formula, symmetry, system, theory, remark, result
gas-phase abstraction Ru(CH3)Cp(CO)2 + Cl → Ru(CH2)Cp(CO)2 + HCl, -, -, r2SCAN-D4//ωB97X-D3(BJ), the same calculation in ωB97M-V missed its lab check on transition metals' reaction enthalpies, heat of reaction ΔH at 298 K -31.1 kJ/mol
α-Al₂O₃, R-3c, "interstitial Pt, charge +1, spin 1/2, about C1 symmetry, nucleus: O with 4 Al at 1.91 to 2.06 Å and 1 Pt at 2.23 Å, 2.23 Å from the atom with the most spin", r2SCAN on HSE06 geometries, in a test radical the isotropic part was over 25% off the all-electron value, isotropic hyperfine parameter a for ¹⁷O -69.6 MHz; uniaxial hyperfine constant b of the oxygen-17 nucleus (A∥ = a + 2b) -14.4 MHz
zincblende Ge₀.₅Si₀.₅, F-43m, "substitutional Mn impurity at the Ge site, neutral defect with 3 unpaired electrons, host modeled as ordered", r2SCAN + T-matrix, "not checked against measurements; leaves out scattering by the defect's spin or reorientation; rough, as its electronic state depends on the k-points; the real, disordered material conducts heat much less well", "ν_res, lowest resonant scattering frequency of phonons, sharp or broad, from phase shifts 1.7 THz"
O_i near the SiO₂/Si-strained Si₀.₇₅Ge₀.₂₅(001) interface, -, "d = 1.9 Å into a-SiO₂ (interface 1), coordination 1 Ge + 2 Si for charge +1 and 2 Si for charge -2", DFT (r2SCAN), one site in one model; shallow levels aren't counted, equilibrium defect charge state across the full band gap of Si₀.₇₅Ge₀.₂₅ 0.00 e
bare W(110), -, "ordered monolayer of the thiol C18H38S (R-SH → RS* + ½ H2, R = octadecyl), 4.04 molecules per nm², 2 per cell", rev-vdW-DF2, -, tail gauche bond count 0 per cell; average number of bonds to the surface 3 per molecule; average adsorbate–substrate bond length d(S–W) 2.45 angstrom
amorphous Si₃N₄ at surface coverages of 4.3 nm⁻² for NH₂ and 4.3 nm⁻² for NH, -, "band of the Si-N stretch of NH bonded to two Si (mixed with the Si-N stretch of NH2 bonded to Si; one mode per cell) at the reacting site before the step N-H* + Hf(NMe2)4 → N-Hf(NMe2)3* + HNMe2, 1.2 nm² per periodic cell", rev-vdW-DF2, "such values missed their lab check in r2SCAN+rVV10; one small patch, and a learned potential made the glass", vibrational frequency in the harmonic approximation 877 cm^-1
rocksalt MgO, -, "substitutional N impurity at the O site adjacent to a substitutional Ga impurity at the Mg site, charge -1, spin 1/2, about C4v symmetry, nucleus: Mg with 1 N at 2.08 Å and 5 O at 2.12 to 2.13 Å, 3.98 Å from the atom with the most spin", hybrid DFT (HSE06), this charge is never the stable one; the isotropic part lacks core polarization, smallest-magnitude principal value of the ²⁵Mg hyperfine tensor -7.92 MHz; principal value of A(²⁵Mg) with the second-largest magnitude -7.92 MHz; ²⁵Mg principal hyperfine coupling constant of largest magnitude -8.92 MHz
amorphous InGaZnO₄ (a-InGaZnO₄), -, "O atom (bonded to 2 In and 2 Ga; to 1 In and 2 Ga without the defect; 3.31 Å from the defect) at interstitial H (charge +1; as a hydroxyl; nearest metals Ga at 2.6 Å, In at 2.7 Å, In at 2.7 Å, Ga at 3.0 Å and Zn at 3.4 Å)", DFT (r2SCAN), such values missed their lab check; a learned potential made the glass; includes a lasting rearrangement of the glass, oxygen-17 quadrupolar coupling C_Q -2.66 MHz; EFG asymmetry parameter η 0.31
wurtzite AlN, P6₃mc, "substitutional C impurity at the N site adjacent to a substitutional Be impurity at the Al site, q = -1, S = 1/2, approximately C_3v symmetry", PBEsol on HSE06 geometries, -, summed spin population Σρ(Al) 0.08 electrons; summed spin population Σρ(Be) 0.09 electrons; summed spin population Σρ(C) 0.59 electrons; summed spin population Σρ(N) 0.24 electrons
Li atom occupying an Nb site in amorphous Ni₆₀Nb₄₀, -, unweighted average over sites, PBEsol on r2SCAN geometries, the same calculation in r2SCAN missed its lab check; a learned potential made the glass; only 2 sites gave a value; sites were chosen for an easy hop of the host's atom, vacancy-hop activation energy relative to Nb self-diffusion (migration barrier difference minus binding energy) -0.46 eV
supported Pt_6 cluster on θ-TaN(0001) terminated by a complete NH layer at the next N positions, -, -, DFT (PBEsol), "an idealized termination; the same calculation in r2SCAN+rVV10 missed its lab check; reactions weren't searched for, so a lower one may exist", energy difference E(surface bonds broken) − E(lowest intact form) -1.89 eV
amorphous oxide of In and Zn in the atomic ratio 1:3, -, "O atom (bonded to 2 In and 2 Zn; 3.16 Å from the defect) at an O vacancy holding one H (charge +1; as H on metal; the missing O was bonded to 1 In and 3 Zn; nearest metals Zn at 1.7 Å, Zn at 2.2 Å, In at 2.2 Å, Zn at 2.5 Å and Zn at 3.2 Å)", HSE06 on r2SCAN geometries, such values missed their lab check; a learned potential made the glass, oxygen-17 quadrupolar coupling C_Q -1.58 MHz